Calculated properties

1. 4H-silicon carbide, N_C-P_C, 4H polytype, charge +1, spin 1/2, on the hexagonal site of C and the hexagonal site of C, about C1 symmetry, nucleus: C with 4 Si at 1.85 to 1.89 Å, 1.85 Å from the atom with the most spin: PBEsol on HSE06 geometries (remark: sensitive to the k-mesh) isotropic ¹³C hyperfine coupling constant 52.2 MHz, dipolar ¹³C hyperfine coupling constant T (A∥ = a_iso + 2T) 1.76 MHz, ∫(ρ↑ − ρ↓) dV over the atom's Voronoi cell 0.035 electrons